Compound  Case  Theory  Remark  Oxygen-17 quadrupolar coupling C_Q [MHz]
a-InGaZnO$_4$ obtained at a quenching rate of 270 K ps⁻¹  O atom (bonded to 1 In, 2 Ga and 1 Zn; 2.53 Å from the defect) at an O vacancy holding one H (charge +1; as H on metal; the missing O was bonded to 1 In and 2 Zn; nearest metals Zn at 1.8 Å, In at 2.2 Å, Zn at 2.3 Å, In at 2.8 Å and Ga at 3.1 Å)  HSE06 on r2SCAN geometries  such values missed their lab check; a learned potential made the glass; includes a lasting rearrangement of the glass  1.75